Formula & Symmetry & Case & Method & Remark & Result & experiment \\
\hline
HgMgSe2 & P3m1 & Au substituting for Mg, 1 in 9 & DFT (r2SCAN) & - & lattice constant a 4.295 Å; lattice constant c 6.978 Å; mean distance from the doped site to its 4 nearest neighbours 2.600 Å; change in volume per atom -0.169 % & - \\
rhombohedral MgZnSn2O6 & R3 & Al_Sn (site 2 of 2), 1 in 8 & MACE-MPA-0 (machine-learned potential) & - & substitution energy -2.18 eV & - \\
Nb2WCN2 & P3m1 & - & DFT-PBEsol & - & density of states within about 0.4 eV of the Fermi level 0.177 states/eV per atom & - \\
hexagonal trilithium bismuthide & P6_3/mmc & V_Bi^0, 24-atom cell, Li-rich & DFT (r2SCAN) & doubtful: it includes the strain energy of another functional's geometry & formation energy 0.94 eV & - \\
CoRu & Cmcm & (001) surface, 9.8 Å film & MACE-MPA-0 (machine-learned potential) & - & surface energy 2.56 J/m² & - \\
ZrHf2C3 & C2/m & - & DFT (r2SCAN) & - & density of states within about 0.4 eV of the Fermi level 0.130 states/eV per atom & - \\
hcp Zn & P63/mmc & - & DFT-PBE & - & lattice constant a 2.633 Å; lattice constant c 5.116 Å; density 7.071 g/cm³; mean distance to the nearest neighbour 2.633 Å; shortest distance between two atoms 2.633 Å & a = 2.665, c = 4.947 Å (hcp, 298 K), density 7100 kg/m³ (hcp, 293 K) \\
fcc metallic silver(110) slab & - & 11.7 Å film & DFT (LDA) & - & density of states within about 0.2 eV of the Fermi level 0.336 states/eV per atom & - \\
monoclinic CoNiO4 & P2/m & freestanding sheet, 2 layers & PBE+D3(BJ) & - & density of states within about 0.2 eV of the Fermi level 0.447 states/eV per atom; spin polarisation near the Fermi level -87.03 %; largest spin moment on one atom 0.720 μB & - \\
tetragonal ordered Cd0.5Zn0.5O & P4/mmm & - & PW91 & - & formation energy -1.21 eV per atom & - \\
Ge5Si9 & R3m & - & DFT-PBE & doubtful & computed widest gap near the Fermi level 0.449 eV; computed gap between filled and empty levels 0.449 eV & - \\
fergusonite YNbO4 & C2/c & (010) surface, 10.9 Å film & DFT (r2SCAN) & - & mean distance to the nearest neighbour 1.929 Å; distance between the film's outermost nuclei 10.13 Å; shortest distance between two atoms 1.836 Å & - \\
FePt4Ni3 & P-4m2 & - & DFT-PBE & - & volume 13.6 Å³ per atom & - \\
cubic FeMo & Pm-3m & - & SevenNet-0 (machine-learned potential) & - & energy of mixing from Mo and Fe in the Im-3m structure 69.55 meV/atom & - \\
tetragonal ordered Sc0.5Al0.5N & P4/mmm & - & DFT-PBE & - & elastic Debye temperature 968.3 K & - \\
trigonal platinum ditelluride & P-3m1 & I_Te, 1 in 18 & rSCAN & - & density of states within about 0.4 eV of the Fermi level 0.368 states/eV per atom & - \\
α-tungsten silicide(001) slab & - & 7.9 Å film & DFT-PBE & - & mean distance to the nearest neighbour 2.568 Å; distance between the film's outermost nuclei 6.412 Å; shortest distance between two atoms 2.567 Å & - \\
tetragonal Cs2Pb2I5Br & I4/mmm & - & PET-OMAD-S+D3(BJ) (machine-learned potential) & - & volume 45.0 Å³ per atom & - \\
rhombohedral diboron trioxide & R-3c & freestanding sheet, 1 layer & r²SCAN+rVV10 & - & ionization potential 7.46 eV & - \\
trigonal Ga4Te2SeS & P3m1 & Hg_Ga (site 3 of 4), 25% Hg & PBE+D3(BJ) & - & lattice constant a 4.010 Å; lattice constant c 15.75 Å; mean distance from the doped site to its 4 nearest neighbours 2.540 Å; change in volume per atom 3.227 % & - \\
FeTeS & Pmn21 & - & DFT-PBEsol & doubtful & mean electron effective mass 1.35 electron masses & - \\
ZrO2 & P42/nmc & (100) surface, 7.2 Å film & DFT-PBE & - & electron affinity 2.48 eV & ZrO2 (phase not stated): electron affinity 2.4 eV \\
monoclinic Au5InSn6 & C2/m & Pb_Sn (next to 6 Au), 8.33% Pb & DFT-PBEsol & - & density of states within about 0.4 eV of the Fermi level 0.397 states/eV per atom & - \\
Cs2PdHgI5Cl & Fmm2 & - & DFT-PBE & doubtful: the cell and its end members may not have kept one structure & energy of mixing from Cs2PdHgCl6 and Cs2PdHgI6 in the I4/mmm structure 3.257 meV/atom & - \\